B on Mg's site next to Na on Mg's site in MgO in Fm-3m (charge +1, spin 1/2, about C1 symmetry, nucleus: Mg with 6 O at 2.02 to 2.12 Å, 2.11 Å from the atom with the most spin) was studied in PBEsol on HSE06 geometries (remark: the isotropic part lacks core polarization), where its ²⁵Mg isotropic hyperfine coupling constant equals 3.00 MHz and its ²⁵Mg axial hyperfine parameter b (A∥ = a + 2b) equals -0.53 MHz.
cubic BN (F-43m) with Si on 3.12% of the N sites (2.7×10²¹ cm⁻³) (periodic array of neutral dopants, at the undoped r2SCAN lattice, site symmetry 3m, no spin-orbit coupling) was studied in HSE06 on r²SCAN geometries (remark: not checked against measurements; another form is close in energy, and other methods may prefer it), where its calculated average energy of the next-to-lowest minority-spin dopant-induced band in the gap, from the valence band edge equals 3.64 eV, its calculated lower edge of the second-lowest minority-spin impurity band in the band gap relative to the VBM equals 3.49 eV, its calculated upper band edge of the second-lowest minority-spin defect band in the gap, relative to the valence band top equals 3.91 eV, its filling of the second-lowest minority-spin impurity band in the gap equals 0.0 %, its fraction on Si of the second-lowest minority-spin impurity band in the band gap equals 28 % and its neighbor-atom character around Si of the second-lowest in-gap impurity band in the minority-spin channel equals 34 %.
Within rev-vdW-DF2, the elementary step AlH2(acac)* → AlH2* + acac* over the Co(0001) slab (acac: acetylacetonate) (remark: this method missed its lab check; the path may rise further; only an estimate, as no saddle converged; a reactant or product has no intact minimum) is found to have an Ea from the adsorbed reactant of 0.63 eV and an ETS − E(gas-phase reactant) of -1.31 eV.
Within r²SCAN, the (Zn_{Al}–C_{O}) defect complex in α-Al2O3 (in its lowest form at each charge) (remark: not checked against measurements) is found to have a relaxation volume at charge +1, Fermi level at the top of the valence band of 9.0 Å³, a relaxation volume in charge state +1 with the Fermi level at the conduction band minimum of 16.9 Å³, a ∂E^f/∂ε_biax, (001) plane, tensile ε > 0, q = +1, EF = VBM of -228 meV/%, a minimum ∂E_form/∂ε over orientations, uniaxial tension along [100] with lateral relaxation, charge state +1, Fermi level at Ev of -194 meV/% and a strain coefficient of the formation energy (tension positive) for uniaxial loading along [100] with free lateral relaxation, most positive over orientations, charge +1, Fermi level at EV of -2 meV/%.
Within r²SCAN+rVV10//rev-vdW-DF2, the reaction Ni(tmeda)Cl2* → Ni(tmeda)Cl* + Cl* on Al-terminated Ni2Al3(10-11) (tmeda: tetramethylethylenediamine) (remark: the same calculation in rev-vdW-DF2 missed its lab check; may be bound too weakly, as this method favours another spin; it probably has a faster way to split) is found to have an Ea from the adsorbed reactant of 0.04 eV and an ETS − E(gas-phase reactant) of -4.43 eV.
Within HSE06 ΔSCF on r²SCAN geometries, an O atom (neighbours Ga at 1.82 Å (which has 4 O), Ga at 1.91 Å (5 O), Ga at 2.01 Å (6 O)) in amorphous Ga-Zn-O with Ga:Zn = 5:1 (defect-free, quenched sample 7) (remark: not checked against measurements; a learned potential made the glass) is found to have an O 1s core-level binding energy shift relative to the O average in the defect-free film of -0.55 eV.
C bound to the N vacancy in trigonal V2N in P-31m (the lowest of the inequivalent N sites, C next to 6 V, including the vacancy's formation, C taken from diamond, removed N referred to the pure element) was studied in PBEsol on rescaled r²SCAN geometries (remark: not checked against measurements), where its dissolution energy neglecting zero-point vibrations equals 1.60 eV.
the process Al(Me-amd)(C2H5)2_ad → Al(Me-amd)(C2H5)_ad + C2H5_ad on the Al/Ru-terminated RuAl(110) slab (Me-amd: N,N'-dimethylacetamidinate) was studied in r²SCAN+rVV10//rev-vdW-DF2 (remark: this method puts whole depositions too far uphill; the slab's lower magnetic state isn't used), where its ΔrE for separately adsorbed species equals -0.38 eV.
The reaction Si-O + CH3OH → Si-OCH3 + H-O of one molecule with one Si-O bond in a-La2Si2O7 (at one 1.64 Å bond picked as typical, with the attacked Si bonded to 4 O, and the leaving O to 1 Si and 2 La at angles of 86° and 165° to the bond) was studied in PBE0-D3(BJ) on r²SCAN+rVV10 geometries (remark: a learned potential made the glass), where its calculated band gap at Γ of the host cell before the molecule is added equals 6.68 eV.
Within r²SCAN, the nonpolar orthorhombic Pbcn polymorph of HfO2 at an Eu cation fraction of 6.25% and a compensating O-vacancy site fraction of 1.56% (stress-free, one quasi-random Hf30Eu2O63 cell) (remark: not checked against measurements) is found to have a shortest pseudocubic lattice parameter of 4.955 angstrom, a median of the three pseudocubic lattice parameters of 5.233 angstrom and a longest pseudocubic lattice parameter of 5.707 angstrom.
Within ωB97M-V/C-PCM//B3LYP-D4 with no outer waters, ligand substitution in aqueous medium according to [Ce(C2H4NO2)2(H2O)5]⁺ + C2H4NO2⁻ → [Ce(C2H4NO2)3(H2O)3] + 2 H2O (ligand, in any protonation state: glycinate) (remark: the same calculation in ωB97M-V/SMD missed its lab check) is found to have a binding constant expressed as log10 K at 25 °C of 11.4.
Within HSE06 on r²SCAN geometries, an H atom (neighbours Zn at 1.60 Å (which has 4 O), Zn at 1.68 Å (2 O); nearest O at 2.60 and 2.82 Å) at an O vacancy holding one H (charge -1; as H on metal; the missing O was bonded to 2 In and 2 Zn; nearest metals Zn at 1.7 Å, Zn at 1.9 Å, In at 2.4 Å, Zn at 2.5 Å and Ga at 3.2 Å) in amorphous InGaZnO_x (In/Ga/Zn molar ratio 3/1/1) (remark: such values missed their lab check, which had only other elements; a learned potential made the glass; it may ionize in a larger cell; metals trap two of the electrons, and in HSE06 such forms are almost never as stable as charge +1; includes a lasting rearrangement of the glass) is found to have a ²H quadrupolar coupling constant (C_Q) of 0.104 MHz and a quadrupole asymmetry parameter η of 0.05.
wurtzite ZnO co-doped with Li (8.33% of cation sites) and Y (8.33% of cation sites) (stress-free, one quasi-random Zn40Li4Y4O48 cell, lowest unconstrained path found for polarization reversal in 48 formula units) was studied in r²SCAN+rVV10, where its volume per cation at the transition state equals 24.02 Å³, its c/a at the transition state equals 1.495 and its calculated bandgap energy (at the transition state) equals 1.5 eV.
Within r²SCAN, Co_{i} in orthorhombic perovskite ZrPbO3 in Pbam is found to have a shortest Co–O bond length, q = +5 of 1.80 angstrom, a shortest Co–O bond length, q = +3 of 1.86 angstrom, a shortest Co–O bond length, q = +2 of 1.94 angstrom, a shortest Co–O bond length, q = +1 of 2.10 angstrom, a shortest Co–O bond length, q = 0 of 1.98 angstrom and a shortest Co–O bond length, q = -1 of 1.96 angstrom.
Within HSE06 ΔSCF on r²SCAN+rVV10 geometries, a surface O atom (bonded to 2 Ga, and to Ga of the adsorbate; 1.8 Å below the adsorbate-free surface's top heavy atom) beside the adsorbed product of the step O-GaMe2* + H2O → O-GaMe(OH)* + CH4 (earlier: GaMe3 binds at O-H and loses Me as CH4) on hydroxylated β-Ga2O3(010) surface with 5.8 terminal and 5.8 bridging OH groups per nm² (coverage 0.73 per nm²) (remark: its lab check passed, but had no case like this; the product may have lower forms) is found to have an O 1s BE (vs. E_vac of the adsorbate-free surface, one-point calibration to experiment) of 536.08 eV and an O 1s CLS relative to the substrate component of 0.33 eV.
Within r²SCAN-D4/SMD//B3LYP-D4, the silicon nitride wet-etch step in which aqueous HF with acetic acid breaks the Si-N bond of the model cluster SiF3-N(SiH3)2 (3 further explicit waters, etchant at 1 mol/L, its parts already together, associative path) (remark: this method missed its lab check; another of the molecules may react from a side branch more easily; ωB97M-V's Si-N barriers are far below those from measured etch rates) is found to have a Gibbs free energy barrier at 25 °C (largest rise from the reactants or any preceding minimum) of 26.4 kJ mol⁻¹ and a per-bond log10 TST rate (rate in s⁻¹) for 1 M preassociated etchant at T = 25 °C of 8.2.
Within RPBE//r²SCAN+rVV10, the reaction OH* + MeOH → OMe* + H2O (surface group's replacement) on hydroxylated monoclinic HfO2(-111) surface bearing 2.3 terminal OH and 2.3 bridging OH per nm² (1.31 nm² cell) (remark: not checked against measurements) is found to have a reactant adsorption energy (negative if bound) of -0.56 eV, an energy of the separated products relative to the separated reactants of 0.26 eV, an E(adsorbed products before desorption) − E(separated reactants) of -0.10 eV and a ΔE_des (gaseous product) of 0.37 eV.
Sb-substituted rutile GeO2 (P42/mnm) ([Sb] = 2.2×10²¹ cm⁻³, 6.25% of Ge sites) (periodic array of neutral dopants, at the undoped r2SCAN lattice, no spin-orbit coupling) was studied in HSE06 on r²SCAN geometries (remark: this method missed its lab check), where its free-carrier optical mass for light polarised along c (rigid-band host, equal electron concentration) equals 0.464 mₑ and its free-carrier optical mass for light polarized perpendicular to c (rigid-band host, equal electron concentration) equals 0.572 mₑ.
SiH3N(CH3)2* → SiH2N(CH3)2* + H* on Ru/Si-terminated RuSi(110) (CsCl-type) with 12.3 F per nm² already adsorbed (0.97 nm² cell) was studied in rev-vdW-DF2 (remark: this method missed its lab check on clean surfaces' barriers; the surface itself rearranges; the layer rearranges into a lower form than its reference; an adsorbed state may be short-lived; it may split as it lands; the layer has a lower arrangement that the search missed; counts from the reactant's rearranged layer; may include a further rebuilding of the surface), where its Ea from the adsorbed reactant equals 0.50 eV.
Within rev-vdW-DF2, SiH3 adsorbed on the silicon-terminated (112) face of tetragonal MoSi2 already covered with 4.8 chlorine atoms per square nanometer (1.24 nm² cell) (remark: the surface itself rearranges; the layer rearranges into a higher form than its reference, and a lower one may exist) is found to have a minimum Si(ads)-Si(surf) bond distance of 2.36 angstrom and a largest Si-H bond length inside the adsorbate of 1.50 angstrom.
Be on B's site next to a vacancy of N in h-BN in P63/mmc (at the measured lattice, charge +1, spin 1/2, about Cs symmetry, nucleus: N with 3 B at 1.38 to 1.48 Å, 1.38 Å from the atom with the most spin, mean of 2 alike, the lower in isotropic coupling's size of 2 such) was studied in HSE (remark: this charge is never the stable one), where its ¹⁴N isotropic hyperfine coupling constant equals 4.53 MHz, its nitrogen-14 anisotropic hyperfine parameter (A∥ − a)/2 equals 1.65 MHz, its ¹⁴N quadrupole coupling constant e²qQ/h equals 0.69 MHz, its η equals 0.39, its ∫(ρ↑ − ρ↓) dV over the atom's Voronoi cell equals 0.015 electrons and its s-orbital spin population in the atom's PAW sphere equals 0.002 electrons.
2H-MoTe2 (P63/mmc) with V on 12.5% of the Mo sites (1.6×10²¹ cm⁻³) (bulk layered crystal, periodic array of neutral dopants, at the undoped r2SCAN+rVV10 lattice, no spin-orbit coupling) was studied in r²SCAN on r²SCAN+rVV10 geometries (remark: not checked against measurements), where its proportion of the CBM wavefunction residing on V equals 16 % and its exchange splitting of the conduction band minimum (minority minus majority spin) equals 0.113 eV.
The band of the bend of OH bonded to B and Hf (mixed with the bend of OH bonded to Hf and Si; the lower in wavenumber of 2 such; one mode per cell) at the reacting site after the step B-O-H* + HfCl4 → B-O-HfCl3* + HCl (earlier: BCl3 binds at O-H and loses Cl as HCl, then H2O replaces the grafted group's Cl with OH, releasing HCl (twice)) on SiO2(101) (α-cristobalite, 4.9 single silanols/nm²) (1.6 nm² cell) was studied in rev-vdW-DF2 (remark: such values missed their lab check in r2SCAN+rVV10; the product may have lower forms), where its harmonic frequency ω equals 504 cm-1.
Within HSE06 on r²SCAN+rVV10 geometries, GaN:Mg,Ge (4.17 and 4.17 cat%, respectively), layered hexagonal structure with the layers fixed flat (stress-free, one quasi-random Ga44Mg2Ge2N48 cell) (remark: not checked against measurements) is found to have a total energy relative to the wurtzite structure of 470.7 meV per formula unit.
Within r²SCAN ΔSCF on r²SCAN+rVV10 geometries, a C atom (in a molecule with no bond to the surface; bonded to H, N and 2 C; one of 2 alike) of intact adsorbed SiH3(NiPr2) on amorphous InGaZnO4 with 6.9 OH per nm² (coverage 0.86 per nm²) (remark: its lab check passed, but had no case like this; one small patch, and a learned potential made the glass; the surface is metastable, as it has a lower form) is found to have a C 1s BE (vs. E_vac of the adsorbate-free surface, one-point calibration to experiment) of 290.64 eV.
Within r²SCAN+rVV10, a top Hf atom (originally bonded to 6 F) carrying 3 Cl (the surface has 3 F fewer) on HfF4(-111) (1.78 nm² cell) (remark: a state may be metastable) is found to have a q_Bader(Hf) of 2.65 e, a summed ligand Bader charge of -1.81 e, an outward displacement of the Hf atom of 0.08 angstrom, a minimum Hf-surface bond length of 2.04 angstrom and a number of surface atoms still bonded to the Hf atom of 3.
Within HSE06 on HSE06+D3(BJ) geometries, a Hf atom (bonded to 6 O at 2.06 to 2.36 Å; 2.1 Å from the defect's centre; 5.4 Å into the amorphous HfO2 from the interface) at an O vacancy (charge 0; 6.2 Å into the amorphous HfO2 from the interface) in a stack of amorphous HfO2 on monolayer WS2 (remark: one small model of the interface) is found to have a q_Hf (IAO, ground state) of 1.27 e.
Within rev-vdW-DF2, the reaction Al(C2H5)* → Al* + C2H5* on Al/Cu-terminated θ-CuAl2(101) (remark: this method missed its lab check) is found to have an Ea from the adsorbed reactant of 0.75 eV.
Within HSE06 on r²SCAN geometries, an O atom (bonded to 3 In; 3.79 Å from the defect) at interstitial H (charge -1; as a hydroxyl; nearest metals Zn at 2.2 Å, In at 2.3 Å, In at 2.6 Å, In at 2.8 Å and In at 3.4 Å) in amorphous In-Zn-O with In:Zn = 5:1 (remark: such values missed their lab check; a learned potential made the glass; it may ionize in a larger cell; metals trap two of the electrons, and in HSE06 such forms are almost never as stable as charge +1) is found to have a nuclear quadrupole coupling constant C_Q of ¹⁷O of 5.94 MHz.
the protolytic elimination of HCl from YCl3 + HI to form YCl2I in the gas phase was studied in ωB97X-D3(BJ), where its ΔS of reaction at 1 bar and 298 K equals 5.4 J/(mol K) and its zero-point energy correction to the reaction enthalpy equals 2.6 kJ mol⁻¹.
Within transition-state theory on ωB97M-V//r²SCAN+rVV10 with a CCSD(T) cluster correction, the reaction C2H2(g) → C2H2* (addition to dangling bonds; one C atom bonds to the bare site) at a bare C atom on otherwise H-covered C(001)-2×1 (diamond) (a neighbouring C bears H, 1.01 nm² cell) (remark: r2SCAN+rVV10 missed its lab check on barriers) is found to have a log10 r (r in s⁻¹ per free site), from the gas phase at 1 Torr and 700 °C of 2.9, a log10 r (r in s⁻¹ per free site), from the gas phase at 1 Torr and 900 °C of 3.1 and a log10 r (r in s⁻¹ per free site), from the gas phase at 1 Torr and 1100 °C of 3.2.
the formation of AlI2* and I* from AlI3* on the Al/Rh-terminated RhAl(110) slab with F preadsorbed at an areal density of 11.9 nm⁻² (1.01 nm² cell) was studied in harmonic transition-state theory on RPBE//rev-vdW-DF2 (remark: the layer has a lower arrangement that the search missed; the saddle has no imaginary mode on a rigid slab; the surface itself rearranges; counts from the reactant's rearranged layer; may include a further rebuilding of the surface; any barrier to entering the layer is left out; may be too fast, as any rise to the separated fragments isn't counted), where its log10 γ (reaction probability per gas-phase collision with the surface, no blocking by the layer, 300 °C) equals -0.6.